DFT results

HSE06 ΔSCF on r2SCAN geometries gives Sn on In's site next to a vacancy of In in InGaZnO4 in P2/m (Ga and Zn ordered in rows, charge -2, on the In site with 6 O at 2.15 to 2.21 Å and the In site with 6 O at 2.17 to 2.23 Å, atom: O with 1 Zn at 1.92 Å, 1 Sn at 1.99 Å and 1 In at 2.11 Å, 2.0 Å from the defect) (remark: such values missed their lab check) a core-level O 1s binding-energy shift (relative to the same site in the perfect crystal) of -0.94 eV and a core-level O 1s binding-energy shift (relative to the mean over O's sites in the perfect crystal) of -1.18 eV.